Computed values

When Pb4La2O7 [#2] (gap: HSE06, wavelength: 589, thickness: 500) is calculated with r²SCAN with spin-orbit coupling, by independent particles and with the shift to HSE06's gap, at long wavelengths, the index of refraction n(λ → ∞) at the independent-particle level with spin-orbit effects is 2.21 and the static-limit birefringence Δn(0) at the independent-particle level (SOC included) is 0.075.
When YAgTe2 [#113] (gap: G0W0, wavelength: 589, thickness: 500) is calculated with r²SCAN with spin-orbit coupling, by independent particles and with the shift to G0W0's gap, at long wavelengths, the index of refraction n(λ → ∞) at the independent-particle level with spin-orbit effects is 2.96 and the static-limit birefringence Δn(0) at the independent-particle level (SOC included) is 0.092.
We ran r²SCAN with spin-orbit coupling, by independent particles and with the shift to HSE06's gap, at long wavelengths on Pb2OF2 [#137] (gap: HSE06, wavelength: 589, thickness: 500) and found that its index of refraction n(λ → ∞) at the independent-particle level with spin-orbit effects is 2.03 and its static-limit birefringence Δn(0) at the independent-particle level (SOC included) is 0.034.
When 2H-molybdenum ditelluride [#194] (gap: HSE06, wavelength: 589, thickness: 500) is calculated with r²SCAN with spin-orbit coupling, by independent particles and with the shift to HSE06's gap, at long wavelengths, the index of refraction n(λ → ∞) at the independent-particle level with spin-orbit effects is 3.94 and the static-limit birefringence Δn(0) at the independent-particle level (SOC included) is 0.726.